NiTiO3 (space group R3) by HSE06 hybrid DFT (remark: doubtful: it includes the strain energy of another functional's geometry) -> ΔE relative to the R32 ordered structure (88% unlike pairs) 16.09 meV/atom